DFT results

Crystal & Symmetry & Case & Functional & Remark & Conduction band minimum below the vacuum level [eV] \\
\hline
Pb$_3$SnSe$_4$(010) & No. 12 & 4.3 Å film & HSE & - & 3.10 \\
Ca2CdO3 & P-3m1 & (10-10) surface, 5.9 Å film & HSE & - & 2.71 \\
AgAlO$_2$ & - & thin film exposing the (100) face, about 11 Å thick, with Cu for the outermost Ag & r²SCAN & - & 4.04 \\
CuCdAlS$_3$(010) & No. 8 & 7.6 Å film & BEEF-vdW & - & 4.07 \\
PbSn$_2$Te$_3$(100) & No. 71 & 11.2 Å film & r²SCAN & - & 4.26 \\
YZnAsO(11$\bar{2}$0) & No. 166 & 5.9 Å film & GGA-PBEsol & - & 3.18 \\
Sn$_2$Ge$_2$S$_3$Se$_5$ & No. 6 & isolated sheet, 2 layers & HSE06+D3 & doubtful & 5.54 \\
La$_2$PAs(11$\bar{2}$0) & No. 166 & 4.3 Å film & HSE & doubtful: this k-mesh is coarse for a metal & 2.32 \\
SrW$_2$O$_6$(010) & No. 12 & 4.4 Å film & DFT-LDA & - & 4.25 \\
Cu2AlBSe4 & I-4 & (100) surface, 8.1 Å film & GGA-PBEsol & doubtful: the cells may differ in a second way, such as a distortion that only some of them made, so their differences needn't come from the stated change & 4.34 \\
TiSnPtS$_6$ & No. 146 & isolated sheet, 4 layers & HSEsol & doubtful: the cells may differ in a second way, such as a distortion that only some of them made, so their differences needn't come from the stated change & 5.43 \\
SrHN(010) & No. 62 & 3.9 Å film & HSE & - & 1.40 \\
CsPdTe & C2/m & (010) surface, 4.6 Å film & DFT-LDA & - & 3.15 \\
ScInSnF$_6$ & No. 143 & isolated sheet, 2 layers & HSE12s & doubtful & 4.87 \\
Ca$_5$MgS$_6$(010) & No. 12 & 11.8 Å film & DFT-LDA & - & 2.40 \\
CoTeI & - & neutral point defect V$_{\mathrm{I}}$ in a sheet, 36-atom cell & r²SCAN & doubtful & 4.35 \\
Sb$_3$AsSe$_6$ & No. 11 & isolated sheet, 1 layer & HSE06+D3 & - & 4.18 \\
SrO$_2$(010) & No. 15 & 3.8 Å film & r²SCAN & - & 1.44 \\
HgSe & Pmn21 & (100) surface, 7.9 Å film & sX-LDA & doubtful: a label or description may not fit the structure that was computed & 4.75 \\
K$_2$AgAuTe$_2$(11$\bar{2}$0) & No. 187 & 4.7 Å film & r²SCAN & - & 2.02 \\
InAlAsSb(100) & No. 31 & 15.1 Å film & r²SCAN & - & 3.85 \\
LiTlZnSe$_2$(010) & No. 12 & 8.3 Å film & r²SCAN & - & 2.81 \\
Ag$_2$SnSe$_3$(010) & No. 44 & 18.9 Å film & HSE & doubtful & 5.15 \\
CsVSe$_2$(001) & No. 15 & 5.3 Å film & r²SCAN & - & 3.57 \\
Rb$_2$CdZn$_2$S$_4$(010) & No. 12 & 5.8 Å film & r²SCAN & - & 2.96 \\
YMoN$_3$(010) & No. 11 & 3.6 Å film & DFT-LDA & - & 3.01 \\
BaBe$_2$N$_2$(101) & No. 140 & 4.7 Å film & HSE & - & 0.95 \\
Cd2SSe & P3m1 & (11-20) surface, 8.4 Å film & vdW-DF-cx & - & 4.38 \\
GdCuO$_2$ & - & thin film exposing the (11$\bar{2}$0) face, about 7 Å thick (on the ordered crystal's own axes), with Ga for the outermost Gd & HISS & - & 2.86 \\
Sr2SiO4 & Fddd & (010) surface, 12.7 Å film & r²SCAN & - & 2.04 \\
Mg2SeI2 & - & sheet & TASK & - & 1.97 \\
Sr$_2$SnO$_4$(110) & No. 64 & 5.2 Å film & HISS & - & 1.57 \\